Simulation summary

transition-state theory on rev-vdW-DF2//r²SCAN+rVV10 predicts that the reaction O-H* + Hf(NMe2)4 → O-Hf(NMe2)3* + HNMe2 (Hf(NMe2)4 = tetrakis(dimethylamido)hafnium) at a full inhibitor layer of 1-hexyne (bound by BuCCH + OH* → C6H9* + H2O; 5.0 per nm²) on amorphous HfO2 with 6.7 OH per nm² (1.19 nm² cell, gas at 10 Pa) (remark: not checked against measurements; from a constrained structure, not a true saddle; one patch of a glass that a learned potential made; the final products' energy is unknown; with estimated vibrations) has a log10 of the net rate per site in s⁻¹, ignoring competing reactions (150 °C) of -67.2, a log10 of the net rate per site in s⁻¹, ignoring competing reactions (250 °C) of -55.4 and a log10 of the net rate per site in s⁻¹, ignoring competing reactions (350 °C) of -47.4.